r2SCAN-D4//ωB97X-D3(BJ) gives GaHF$_2$ + SiH$_4$ → GaH$_2$F + SiH$_3$F (gas-phase ligand exchange) (remark: not checked against measurements) an enthalpy change of the reaction at 298 K of -32.5 kJ mol⁻¹.

DD-r2SCAN predicts that a nickel interstitial defect in alpha-alumina in R$\bar{3}$c, No. 167 (total magnetization (μB): 1 for q = +1, 0 for q = 0) has a mass-weighted structural difference ΔQ = (Σ m$_i$ ΔR_i²)^½ between charge states +1 and 0 of 6.70 amu^½ Å and a largest atom displacement on changing charge state, +1/0 of 0.80 angstrom.

PBEsol on HSE06 geometries predicts that sulfur at the silicon position in 4H-silicon carbide (4H polytype, charge -1, spin 1/2, on the quasi-cubic site of Si, about Cs symmetry, nucleus: C with 1 S at 1.87 Å and 3 Si at 1.88 Å, 3.27 Å from the atom with the most spin) has a N↑ − N↓ in the atom's Voronoi cell of 0.108 electrons.

r2SCAN ΔSCF on r2SCAN+rVV10 geometries predicts that a surface Ga atom (bonded to 2 As, and to F and N of the adsorbate; 0.2 Å below the adsorbate-free surface's top heavy atom) beside reacted NF3 (split into FN (on As and Ga) and 2 × F (on Ga)) on bare (110) face of GaAs (at a coverage of 0.74/nm²) (remark: its lab check passed, but had no case like this; its calibration, in a metal, may not carry over; other products may be lower) has a Ga 2p3/2 binding energy (referenced to the vacuum level of the adsorbate-free surface, calibrated to one measured line) of 1121.75 eV.